Relaxed structures from a DFT study of these cases:
- tricarbonyl(trimethylenemethane)ruthenium adsorbed on a full inhibitor layer of (dimethylamino)dimethyl(octyl)silane (bound by SiMe2(nOct)(NMe2) → SiC12H28N* + ½ H2; 1.3 per nm²) on bare Cu(111)
- the reaction Ru(tmm)(CO)3 → Ru(tmm)(CO)2* + CO* (Ru(tmm)(CO)3 = tricarbonyl(trimethylenemethane)ruthenium) at a full inhibitor layer of (dimethylamino)dimethyl(octyl)silane (bound by SiMe2(nOct)(NMe2) → SiC12H28N* + ½ H2; 1.3 per nm²) on bare Cu(111)
- tricarbonyl(trimethylenemethane)ruthenium adsorbed on a full inhibitor layer of (dimethylamino)dimethyl(octyl)silane (bound by SiMe2(nOct)(NMe2) → SiC12H28N* + ½ H2; 1.3 per nm²), less one molecule per cell, on bare Cu(111)
- the reaction Ru(tmm)(CO)3 → Ru(tmm)(CO)2* + CO* (Ru(tmm)(CO)3 = tricarbonyl(trimethylenemethane)ruthenium) at a full inhibitor layer of (dimethylamino)dimethyl(octyl)silane (bound by SiMe2(nOct)(NMe2) → SiC12H28N* + ½ H2; 1.3 per nm²), less one molecule per cell, on bare Cu(111)

They can include metastable forms and reference structures, such as a clean host or a free molecule. Learned potentials proposed many of the starting structures, and made any amorphous part.

A slab (C31Cu108H62N2O3RuSi2), relaxed in r2SCAN+rVV10 with the first 54 atoms held:
209
Lattice="13.0813 0 0 -6.5407 11.3288 0 0 0 30" pbc="T T F"
Cu 2.907 0 6
Cu 7.267 0 6
Cu 11.628 0 6
Cu 0.727 1.259 6
Cu 5.087 1.259 6
Cu 9.448 1.259 6
Cu -1.454 2.518 6
Cu 2.907 2.518 6
Cu 7.267 2.518 6
Cu 0.727 3.776 6
Cu 5.087 3.776 6
Cu 9.448 3.776 6
Cu -1.454 5.035 6
Cu 2.907 5.035 6
Cu 7.267 5.035 6
Cu -3.634 6.294 6
Cu 0.727 6.294 6
Cu 5.087 6.294 6
Cu -1.454 7.553 6
Cu 2.907 7.553 6
Cu 7.267 7.553 6
Cu -3.634 8.811 6
Cu 0.727 8.811 6
Cu 5.087 8.811 6
Cu -5.814 10.07 6
Cu -1.453 10.07 6
Cu 2.907 10.07 6
Cu 1.454 0 8.056
Cu 5.814 0 8.056
Cu 10.174 0 8.056
Cu -0.727 1.259 8.056
Cu 3.634 1.259 8.056
Cu 7.994 1.259 8.056
Cu 1.454 2.518 8.056
Cu 5.814 2.518 8.056
Cu 10.174 2.518 8.056
Cu -0.727 3.776 8.056
Cu 3.634 3.776 8.056
Cu 7.994 3.776 8.056
Cu -2.907 5.035 8.056
Cu 1.454 5.035 8.056
Cu 5.814 5.035 8.056
Cu -0.727 6.294 8.056
Cu 3.634 6.294 8.056
Cu 7.994 6.294 8.056
Cu -2.907 7.553 8.056
Cu 1.454 7.553 8.056
Cu 5.814 7.553 8.056
Cu -5.087 8.811 8.056
Cu -0.727 8.811 8.056
Cu 3.634 8.811 8.056
Cu -2.907 10.07 8.056
Cu 1.454 10.07 8.056
Cu 5.814 10.07 8.056
Cu 2.174 1.25 10.078
Cu 6.547 1.217 10.12
Cu 10.896 1.246 10.091
Cu -0.008 2.497 10.085
Cu 4.364 2.523 10.104
Cu 8.716 2.507 10.081
Cu 2.18 3.787 10.135
Cu 6.524 3.772 10.09
Cu 10.892 3.761 10.092
Cu -0.018 5.019 10.078
Cu 4.329 5.027 10.148
Cu 8.698 5.021 10.109
Cu -2.191 6.28 10.081
Cu 2.178 6.261 10.116
Cu 6.523 6.28 10.101
Cu 4.376 7.515 10.113
Cu 8.718 7.536 10.085
Cu 0.002 7.56 10.096
Cu -2.178 8.822 10.134
Cu 2.176 8.805 10.075
Cu 6.539 8.8 10.083
Cu -4.37 10.06 10.088
Cu -0.03 10.063 10.14
Cu 4.335 10.059 10.105
Cu -2.18 11.298 10.129
Cu 2.165 11.317 10.096
Cu 6.535 11.313 10.089
Cu 0.707 1.247 12.127
Cu 5.081 1.256 12.105
Cu 9.464 1.275 12.111
Cu 2.894 2.482 12.1
Cu 7.283 2.483 12.085
Cu 11.612 2.503 12.143
Cu 0.67 3.744 12.101
Cu 9.44 3.768 12.135
Cu -1.479 5.012 12.133
Cu 7.281 5.027 12.146
Cu 0.676 6.274 12.088
Cu 9.439 6.283 12.13
Cu -1.476 7.519 12.096
Cu 2.923 7.52 12.063
Cu 7.27 7.563 12.111
Cu -3.675 8.792 12.114
Cu 0.734 8.768 12.123
Cu 5.092 8.8 12.096
Cu 7.254 10.064 12.137
Cu -3.678 11.323 12.114
Cu 5.086 11.32 12.124
Cu 5.086 3.757 12.159
Cu 5.099 6.251 12.241
Cu 2.922 10.071 12.151
Cu 0.748 11.278 12.225
Cu 2.819 5.02 12.342
Cu -1.512 10.068 12.345
C 1.375 10.042 13.861
C 5.54 5.205 13.974
H 1.272 8.943 14.027
H 5.534 4.106 14.141
H 2.381 10.256 14.261
H 6.207 1.67 14.43
H 6.523 5.518 14.358
H 3.507 8.043 14.406
H 1.741 3.13 14.576
H 7.728 3.648 14.643
N 2.695 5.016 14.598
H -0.797 7.988 14.601
H -2.549 8.202 14.6
H 5.979 8.162 14.578
N -1.453 10.012 14.583
H 8.724 1.417 14.726
H 3.503 3.055 14.705
H 0.596 5.211 14.71
H 4.003 0.484 14.849
H 1.484 6.74 14.769
H -3.525 10.347 14.802
H 4.676 10.281 14.799
H 7.15 10.257 14.789
H -0.502 1.138 14.931
C 2.616 3.609 15.029
H 9.163 5.778 14.99
C -1.611 8.603 14.997
H 10.145 3.496 15.059
C 1.493 5.702 15.103
Si 4.226 5.784 15.145
Si 0.144 10.663 15.104
C -2.579 10.768 15.16
C 6.648 1.19 15.318
C 4.012 7.638 15.296
C 8.062 1.742 15.544
C 5.356 8.353 15.466
C 8.09 3.261 15.606
C 5.238 9.862 15.648
H 1.055 1.106 15.731
C 6.602 10.536 15.703
C 0.026 0.728 15.804
C 9.475 3.831 15.864
C 9.513 5.356 15.945
H -2.525 5.683 16.05
H 2.522 3.533 16.12
H -1.63 8.509 16.09
H 6.005 1.451 16.169
H 1.444 5.675 16.203
H 3.358 7.854 16.152
H -4.578 7.929 16.315
H 5.909 7.931 16.315
H -2.568 10.712 16.259
H -0.815 3.3 16.431
H 7.38 3.599 16.369
H 8.485 1.33 16.468
H 7.178 10.124 16.544
H 4.654 10.08 16.551
H 0.724 8.855 16.747
H 9.872 3.409 16.796
C 0.557 9.934 16.786
H 4.865 4.102 16.9
C 4.567 5.154 16.888
H 7.633 5.686 16.951
H 11.396 1.059 17.084
C -0.607 1.262 17.084
C 8.691 5.932 17.094
C -4.255 7.442 17.244
H 1.474 10.396 17.163
H 3.373 1.773 17.343
C -0.384 2.757 17.28
H 0.693 2.959 17.255
H 5.377 5.727 17.345
H -3.198 7.695 17.374
H 3.686 5.271 17.528
H -0.231 10.126 17.52
H 2.403 0.248 17.672
H -0.196 0.723 17.949
H 8.992 5.446 18.032
C 2.901 1.123 18.071
H 6.97 7.773 18.33
C 8.037 7.993 18.424
H -4.939 9.078 18.506
C -0.96 3.278 18.589
H 11.052 3.063 18.666
H -0.831 4.359 18.687
O 6.851 1.651 18.764
H 3.684 3.439 19.147
C 5.853 1.274 19.178
C 2.412 1.687 19.291
H -0.47 2.803 19.443
H 8.384 7.556 19.363
O -2.035 9.042 19.465
C -2.151 10.169 19.626
C 3.199 2.751 19.829
Ru 4.161 0.723 19.881
H -5.102 11.171 19.89
C 1.945 0.731 20.246
H 2.95 3.142 20.807
H 1.667 1.074 21.235
C 4.69 0.756 21.719
O 4.965 0.793 22.829

A slab (C31Cu108H62N2O3RuSi2), relaxed in r2SCAN+rVV10 with the first 54 atoms held:
209
Lattice="13.0813 0 0 -6.5407 11.3288 0 0 0 30" pbc="T T F"
Cu 2.907 0 6
Cu 7.267 0 6
Cu 11.628 0 6
Cu 0.727 1.259 6
Cu 5.087 1.259 6
Cu 9.448 1.259 6
Cu -1.454 2.518 6
Cu 2.907 2.518 6
Cu 7.267 2.518 6
Cu 0.727 3.776 6
Cu 5.087 3.776 6
Cu 9.448 3.776 6
Cu -1.454 5.035 6
Cu 2.907 5.035 6
Cu 7.267 5.035 6
Cu -3.634 6.294 6
Cu 0.727 6.294 6
Cu 5.087 6.294 6
Cu -1.454 7.553 6
Cu 2.907 7.553 6
Cu 7.267 7.553 6
Cu -3.634 8.811 6
Cu 0.727 8.811 6
Cu 5.087 8.811 6
Cu -5.814 10.07 6
Cu -1.453 10.07 6
Cu 2.907 10.07 6
Cu 1.454 0 8.056
Cu 5.814 0 8.056
Cu 10.174 0 8.056
Cu -0.727 1.259 8.056
Cu 3.634 1.259 8.056
Cu 7.994 1.259 8.056
Cu 1.454 2.518 8.056
Cu 5.814 2.518 8.056
Cu 10.174 2.518 8.056
Cu -0.727 3.776 8.056
Cu 3.634 3.776 8.056
Cu 7.994 3.776 8.056
Cu -2.907 5.035 8.056
Cu 1.454 5.035 8.056
Cu 5.814 5.035 8.056
Cu -0.727 6.294 8.056
Cu 3.634 6.294 8.056
Cu 7.994 6.294 8.056
Cu -2.907 7.553 8.056
Cu 1.454 7.553 8.056
Cu 5.814 7.553 8.056
Cu -5.087 8.811 8.056
Cu -0.727 8.811 8.056
Cu 3.634 8.811 8.056
Cu -2.907 10.07 8.056
Cu 1.454 10.07 8.056
Cu 5.814 10.07 8.056
Cu 6.548 1.217 10.12
Cu 10.896 1.246 10.091
Cu 2.175 1.25 10.078
Cu -0.007 2.498 10.085
Cu 4.365 2.524 10.104
Cu 8.717 2.508 10.081
Cu 2.181 3.788 10.136
Cu 6.525 3.772 10.09
Cu 10.893 3.762 10.093
Cu -0.018 5.019 10.078
Cu 4.329 5.027 10.149
Cu 8.697 5.022 10.111
Cu -2.19 6.28 10.082
Cu 2.178 6.262 10.117
Cu 6.523 6.28 10.102
Cu 4.376 7.515 10.113
Cu 8.719 7.536 10.085
Cu 0.003 7.56 10.097
Cu -2.178 8.822 10.135
Cu 2.177 8.805 10.076
Cu 6.539 8.801 10.083
Cu -4.369 10.059 10.089
Cu -0.03 10.063 10.141
Cu 4.334 10.06 10.106
Cu -2.18 11.298 10.129
Cu 2.166 11.317 10.096
Cu 6.535 11.313 10.09
Cu 0.707 1.247 12.127
Cu 5.082 1.257 12.104
Cu 9.465 1.275 12.112
Cu 2.895 2.482 12.101
Cu 7.284 2.483 12.084
Cu 11.612 2.503 12.144
Cu 0.67 3.744 12.103
Cu 9.44 3.768 12.135
Cu -1.479 5.012 12.136
Cu 7.281 5.028 12.15
Cu 0.677 6.273 12.089
Cu 9.439 6.284 12.131
Cu -1.475 7.519 12.097
Cu 2.924 7.52 12.065
Cu 7.27 7.563 12.111
Cu -3.674 8.792 12.114
Cu 0.734 8.767 12.124
Cu 5.092 8.8 12.097
Cu 7.255 10.064 12.137
Cu -3.678 11.323 12.113
Cu 5.086 11.32 12.125
Cu 5.086 3.757 12.159
Cu 5.1 6.251 12.24
Cu 2.921 10.071 12.153
Cu 0.75 11.278 12.224
Cu 2.82 5.02 12.345
Cu -1.51 10.069 12.345
C 1.378 10.039 13.863
C 5.551 5.2 13.972
H 1.274 8.941 14.031
H 5.543 4.102 14.141
H 2.385 10.253 14.262
H 6.225 1.675 14.425
H 6.534 5.512 14.356
H 3.523 8.043 14.413
H 1.745 3.133 14.582
H 7.75 3.648 14.644
N 2.705 5.016 14.601
H -0.806 7.996 14.61
H -2.557 8.22 14.602
H 5.996 8.156 14.58
N -1.451 10.023 14.582
H 8.739 1.414 14.73
H 3.507 3.053 14.706
H 0.607 5.218 14.715
H 4.018 0.504 14.84
H 1.5 6.745 14.777
H -5.912 10.251 14.789
H 4.695 10.276 14.805
H -3.521 10.374 14.798
H -0.473 1.134 14.937
C 2.623 3.609 15.032
H 9.189 5.776 15.002
C -1.618 8.616 15.001
H 10.165 3.491 15.065
C 1.506 5.705 15.108
Si 4.239 5.781 15.146
Si 0.149 10.667 15.103
C -2.573 10.788 15.155
C 6.66 1.194 15.315
C 4.03 7.635 15.3
C 8.075 1.742 15.546
C 5.374 8.347 15.469
C 8.109 3.26 15.608
H 1.08 1.096 15.745
C 5.259 9.856 15.653
C 6.624 10.528 15.705
C 0.05 0.72 15.812
C 9.496 3.826 15.87
C 9.538 5.35 15.956
H 2.532 3.534 16.124
H -2.499 5.674 16.062
H -1.641 8.527 16.094
H 6.015 1.46 16.163
H 1.458 5.677 16.208
H 3.377 7.85 16.158
H -4.535 7.926 16.335
H 5.928 7.923 16.317
H -2.563 10.736 16.254
H -0.792 3.292 16.443
H 7.398 3.601 16.371
H 8.493 1.328 16.471
H 7.201 10.112 16.544
H 4.677 10.074 16.557
H 9.89 3.399 16.801
H 0.713 8.859 16.753
C 0.553 9.939 16.788
H 4.872 4.092 16.898
C 4.583 5.147 16.887
H 7.659 5.684 16.963
H 11.415 1.048 17.085
C -0.589 1.251 17.091
C 8.718 5.925 17.107
H 1.471 10.396 17.168
H 3.363 1.759 17.349
C -0.365 2.745 17.292
H 0.711 2.947 17.274
H 5.402 5.713 17.339
C -4.222 7.434 17.265
H -3.165 7.68 17.404
H 3.707 5.273 17.532
H -0.236 10.139 17.518
H 2.412 0.228 17.702
H -0.182 0.709 17.956
H 9.017 5.435 18.043
C 2.905 1.112 18.088
H 6.996 7.766 18.337
C 8.063 7.983 18.44
H -4.911 9.068 18.527
C -0.949 3.262 18.6
O 6.861 1.678 18.745
H 11.062 3.051 18.668
H -0.816 4.341 18.705
H 3.675 3.445 19.133
C 5.867 1.299 19.167
C 2.422 1.682 19.307
H 8.401 7.542 19.381
H -0.467 2.78 19.455
O -1.995 9.058 19.498
C -2.117 10.186 19.65
C 3.204 2.759 19.826
Ru 4.185 0.741 19.889
H -5.067 11.162 19.933
C 1.974 0.731 20.276
H 2.961 3.158 20.803
H 1.702 1.08 21.264
C 4.729 0.798 21.723
O 5.018 0.849 22.828

A slab (C24Cu108H56N2Si2), relaxed in r2SCAN+rVV10 with the first 54 atoms held:
192
Lattice="13.0813 0 0 -6.5407 11.3288 0 0 0 27.5" pbc="T T F"
Cu 2.907 0 6
Cu 7.267 0 6
Cu 11.628 0 6
Cu 0.727 1.259 6
Cu 5.087 1.259 6
Cu 9.448 1.259 6
Cu -1.454 2.518 6
Cu 2.907 2.518 6
Cu 7.267 2.518 6
Cu 0.727 3.776 6
Cu 5.087 3.776 6
Cu 9.448 3.776 6
Cu -1.454 5.035 6
Cu 2.907 5.035 6
Cu 7.267 5.035 6
Cu -3.634 6.294 6
Cu 0.727 6.294 6
Cu 5.087 6.294 6
Cu -1.454 7.553 6
Cu 2.907 7.553 6
Cu 7.267 7.553 6
Cu -3.634 8.811 6
Cu 0.727 8.811 6
Cu 5.087 8.811 6
Cu -5.814 10.07 6
Cu -1.453 10.07 6
Cu 2.907 10.07 6
Cu 1.454 0 8.055
Cu 5.814 0 8.055
Cu 10.174 0 8.055
Cu -0.727 1.259 8.055
Cu 3.634 1.259 8.055
Cu 7.994 1.259 8.055
Cu 1.454 2.518 8.055
Cu 5.814 2.518 8.055
Cu 10.174 2.518 8.055
Cu -0.727 3.776 8.055
Cu 3.634 3.776 8.055
Cu 7.994 3.776 8.055
Cu -2.907 5.035 8.055
Cu 1.454 5.035 8.055
Cu 5.814 5.035 8.055
Cu -0.727 6.294 8.055
Cu 3.634 6.294 8.055
Cu 7.994 6.294 8.055
Cu -2.907 7.553 8.055
Cu 1.454 7.553 8.055
Cu 5.814 7.553 8.055
Cu -5.087 8.811 8.055
Cu -0.727 8.811 8.055
Cu 3.634 8.811 8.055
Cu -2.907 10.07 8.055
Cu 1.454 10.07 8.055
Cu 5.814 10.07 8.055
Cu 4.36 0.001 10.107
Cu 2.171 1.252 10.086
Cu 10.9 1.255 10.082
Cu -0.003 2.511 10.095
Cu 4.363 2.484 10.121
Cu 8.71 2.509 10.078
Cu 2.181 3.763 10.091
Cu 6.523 3.765 10.077
Cu 10.899 3.766 10.092
Cu -0.011 5.025 10.094
Cu 4.366 5.049 10.139
Cu 8.71 5.032 10.092
Cu -2.204 6.276 10.112
Cu 2.168 6.277 10.086
Cu 4.365 7.527 10.122
Cu 8.703 7.53 10.093
Cu 0.004 7.556 10.118
Cu -2.198 8.781 10.084
Cu 2.171 8.807 10.098
Cu 6.547 8.784 10.114
Cu -4.366 10.051 10.086
Cu -0.004 10.053 10.09
Cu 4.334 10.066 10.102
Cu 2.165 11.324 10.092
Cu 6.533 11.318 10.081
Cu 6.528 1.214 10.155
Cu 6.515 6.304 10.151
Cu 11.623 0.01 12.119
Cu 0.72 1.261 12.125
Cu 9.472 1.27 12.079
Cu -1.451 2.515 12.138
Cu 2.895 2.497 12.136
Cu 7.261 2.507 12.088
Cu 5.067 3.737 12.111
Cu 0.714 3.767 12.14
Cu 9.458 3.77 12.118
Cu -1.464 5.019 12.15
Cu 2.875 5.005 12.12
Cu 7.257 4.98 12.078
Cu 0.713 6.272 12.139
Cu -1.463 7.517 12.126
Cu 2.883 7.522 12.086
Cu -3.647 8.8 12.116
Cu 5.071 8.831 12.092
Cu -1.502 10.02 12.062
Cu -5.824 10.092 12.098
Cu -3.666 11.324 12.107
Cu 9.428 6.273 12.179
Cu 7.294 7.553 12.231
Cu 0.705 8.787 12.189
Cu 2.906 10.061 12.162
Cu 0.739 11.265 12.194
Cu 5.083 1.202 12.292
Cu 5.074 6.306 12.341
C 1.244 10.275 13.95
C 8.051 7.315 14.095
H 7.329 2.424 14.16
H 0.8 9.305 14.249
H 8.562 6.373 14.348
H 2.306 10.206 14.258
H 8.899 1.69 14.352
H -4.353 8.118 14.424
H 5.233 9.464 14.391
H 4.632 4.369 14.536
N 5.184 6.401 14.547
H -1.614 9.783 14.527
H -5.517 10.29 14.524
H 6.378 4.656 14.629
H -3.026 10.841 14.627
H 3.605 7.811 14.669
N 5.366 0.515 14.776
H 12.239 0.58 14.766
H 1.52 1.392 14.845
H 3.103 6.118 14.771
C 7.96 1.885 14.896
H -0.196 3.082 14.914
C 5.403 5.01 14.978
C -2.018 10.673 15.024
Si 7.094 0.235 15.114
H 3.822 1.92 15.059
C 3.873 6.834 15.075
Si 6.526 7.466 15.141
C 5.851 9.21 15.268
H 5.45 2.526 15.389
C 6.929 10.28 15.426
C 4.796 1.662 15.486
C -0.187 0.347 15.621
H 2.18 3.827 15.591
C 0.879 1.425 15.739
H 8.222 3.858 15.692
H 10.384 2.57 15.834
C 0.288 2.823 15.866
H 0.866 4.892 16.045
C 8.27 2.828 16.062
H 5.359 4.907 16.071
H 5.17 9.242 16.13
H -2.11 10.459 16.1
C 1.298 3.903 16.243
H 3.876 6.889 16.173
H 9.596 5.329 16.306
H -5.482 10.037 16.262
H -1.789 4.914 16.366
H 12.251 0.359 16.51
H 1.528 1.197 16.594
H 4.653 1.451 16.559
H -0.507 2.81 16.621
C 9.657 2.602 16.655
H -2.989 7.759 16.694
H -1.267 7.467 16.814
H 7.514 2.754 16.854
C 6.911 6.929 16.905
C 0.728 10.948 16.88
C -2.684 5.029 16.99
H 7.41 5.958 16.955
H 0.249 9.974 17.009
H 9.694 1.619 17.137
H 1.785 10.826 17.131
C -2.191 7.508 17.404
H 7.587 7.662 17.355
H 3.608 4.879 17.542
H 6.016 6.884 17.533
H 6.834 0.307 17.611
C 10.06 3.692 17.647
C 1.72 3.832 17.708
H 2.176 2.859 17.917
H 2.244 5.923 17.936
C -2.474 6.139 18.01
C 2.681 4.937 18.117
H -1.9 9.574 18.055
H 10.925 3.359 18.232
H 0.818 3.882 18.33
H 9.246 3.839 18.37
C -2.088 8.585 18.476
H -3.37 6.213 18.64
H -1.653 5.866 18.686
H -3.014 8.642 19.055
H 2.942 4.875 19.175
H -1.277 8.365 19.175

A slab (C31Cu108H62N2O3RuSi2), relaxed in r2SCAN+rVV10 with the first 54 atoms held:
209
Lattice="13.0813 0 0 -6.5407 11.3288 0 0 0 30" pbc="T T F"
Cu 2.907 0 6
Cu 7.267 0 6
Cu 11.628 0 6
Cu 0.727 1.259 6
Cu 5.087 1.259 6
Cu 9.448 1.259 6
Cu -1.454 2.518 6
Cu 2.907 2.518 6
Cu 7.267 2.518 6
Cu 0.727 3.776 6
Cu 5.087 3.776 6
Cu 9.448 3.776 6
Cu -1.454 5.035 6
Cu 2.907 5.035 6
Cu 7.267 5.035 6
Cu -3.634 6.294 6
Cu 0.727 6.294 6
Cu 5.087 6.294 6
Cu -1.454 7.553 6
Cu 2.907 7.553 6
Cu 7.267 7.553 6
Cu -3.634 8.811 6
Cu 0.727 8.811 6
Cu 5.087 8.811 6
Cu -5.814 10.07 6
Cu -1.453 10.07 6
Cu 2.907 10.07 6
Cu 1.454 0 8.056
Cu 5.814 0 8.056
Cu 10.174 0 8.056
Cu -0.727 1.259 8.056
Cu 3.634 1.259 8.056
Cu 7.994 1.259 8.056
Cu 1.454 2.518 8.056
Cu 5.814 2.518 8.056
Cu 10.174 2.518 8.056
Cu -0.727 3.776 8.056
Cu 3.634 3.776 8.056
Cu 7.994 3.776 8.056
Cu -2.907 5.035 8.056
Cu 1.454 5.035 8.056
Cu 5.814 5.035 8.056
Cu -0.727 6.294 8.056
Cu 3.634 6.294 8.056
Cu 7.994 6.294 8.056
Cu -2.907 7.553 8.056
Cu 1.454 7.553 8.056
Cu 5.814 7.553 8.056
Cu -5.087 8.811 8.056
Cu -0.727 8.811 8.056
Cu 3.634 8.811 8.056
Cu -2.907 10.07 8.056
Cu 1.454 10.07 8.056
Cu 5.814 10.07 8.056
Cu 6.563 1.217 10.122
Cu 2.16 1.261 10.079
Cu 10.899 1.272 10.108
Cu -0.021 2.516 10.123
Cu 4.358 2.508 10.062
Cu 8.721 2.513 10.084
Cu 2.145 3.771 10.089
Cu 6.546 3.769 10.079
Cu -0.037 5.014 10.15
Cu 4.379 5.044 10.11
Cu 8.727 5.027 10.095
Cu -2.182 6.273 10.076
Cu 2.16 6.281 10.068
Cu -0.005 7.548 10.122
Cu 4.374 7.519 10.115
Cu 8.711 7.534 10.093
Cu -2.174 8.818 10.137
Cu 2.163 8.804 10.078
Cu 6.553 8.777 10.117
Cu 4.334 10.05 10.09
Cu -4.375 10.056 10.064
Cu -0.025 10.063 10.147
Cu -2.178 11.305 10.113
Cu 2.164 11.311 10.088
Cu 6.525 11.324 10.081
Cu -2.172 3.78 10.156
Cu 6.524 6.294 10.154
Cu 2.855 0.005 12.071
Cu 0.705 1.233 12.123
Cu 5.102 1.271 12.073
Cu 9.412 1.255 12.085
Cu 2.936 2.502 12.065
Cu 7.266 2.492 12.132
Cu 5.098 3.75 12.079
Cu 2.904 5.031 12.05
Cu 7.266 4.989 12.105
Cu 0.742 6.276 12.13
Cu 9.425 6.278 12.124
Cu 2.899 7.529 12.056
Cu -1.454 7.559 12.134
Cu -3.674 8.844 12.079
Cu 5.071 8.805 12.095
Cu 2.9 10.061 12.13
Cu 7.25 10.078 12.107
Cu 5.07 11.296 12.078
Cu 9.42 3.743 12.151
Cu 0.767 3.763 12.222
Cu 0.71 8.791 12.161
Cu 11.577 2.475 12.255
Cu 5.052 6.268 12.348
Cu 7.276 7.536 12.26
Cu -1.513 10.113 12.332
Cu 0.736 11.292 12.266
Cu -1.446 4.99 12.391
C -2.222 6.36 13.536
C 1.288 10.06 13.909
H 1.279 8.948 14.028
C 1.378 3.051 14.175
C 7.661 7.057 14.167
H 5.016 9.305 14.226
H 2.29 10.344 14.281
H 3.266 0.555 14.351
H 4.819 1.408 14.43
C 11.607 1.827 14.426
H 8.021 6.034 14.353
Ru -0.462 3.439 14.493
H 4.595 4.038 14.45
H 8.463 7.702 14.535
O 2.467 2.864 14.585
H 2.853 5.725 14.561
N 4.919 6.128 14.556
H -3.446 9.589 14.596
N -1.617 10.615 14.598
H 6.281 4.506 14.731
O -2.433 6.635 14.668
H 3.264 7.438 14.695
C 4.248 0.567 14.838
O 10.985 0.933 14.849
H 6.599 10.855 14.878
C 5.244 4.748 14.974
C 3.556 6.434 15.011
H -2.05 8.594 15.024
C -2.493 9.572 15.141
H 7.337 1.575 15.227
Si 6.141 7.289 15.18
C 5.455 9.029 15.2
Si 0.067 10.552 15.234
H -0.305 6.192 15.317
H 7.566 9.528 15.442
C 6.587 10.008 15.572
H -2.56 4.952 15.716
C 0.174 5.285 15.652
H 1.239 5.332 15.834
H 4.077 0.745 15.91
H 4.631 9.113 15.919
C 7.054 0.863 16.016
C -1.943 4.122 16.015
H 5.089 4.614 16.054
H 3.469 6.363 16.107
H -0.15 8.246 16.191
H -2.708 9.737 16.206
C -0.576 4.314 16.378
H 9.024 0.134 16.536
H 6.187 1.296 16.526
H 10.645 3.284 16.478
H 8.941 2.642 16.569
C 0.098 3.083 16.625
C 0.131 9.232 16.566
H 1.524 0.659 16.71
H 1.169 3.079 16.784
H 1.156 9.157 16.94
C 8.213 0.703 17.006
H 6.969 5.853 17.049
C 6.502 6.836 16.967
C 6.51 10.528 17.004
H -0.456 2.264 17.068
H 5.671 11.229 17.092
H -4.47 10.437 17.305
H 7.206 7.561 17.387
H -0.517 9.462 17.417
C -5.263 11.184 17.418
C 8.782 2.038 17.466
H 5.608 6.846 17.598
H 6.291 9.7 17.689
H 7.886 0.117 17.872
H 9.768 1.876 17.921
H 8.825 4.724 17.908
H 6.953 3.062 17.992
H -2.608 10.906 18.262
C 7.931 2.843 18.439
H 2.884 1.823 18.52
C 1.299 0.398 18.839
C 8.612 4.152 18.821
H 0.508 1.147 18.956
H 5.386 1.471 19.015
H 8.771 6.829 19.125
C 2.642 1.015 19.224
C 3.798 0.02 19.254
H 7.733 2.25 19.341
H 9.592 3.934 19.264
H 6.82 5.221 19.34
H -5.483 10.916 19.538
C 5.107 0.66 19.691
H -0.613 11.268 19.699
C 7.808 5.025 19.773
H -3 10.52 19.924
C 8.493 6.354 20.073
H 2.559 1.486 20.21
H 6.705 7.545 20.339
H 9.433 6.165 20.602
H 5.025 1.084 20.695
H 7.627 4.485 20.711
C 7.623 7.305 20.882
H 8.139 8.243 21.094
H 7.334 6.86 21.837
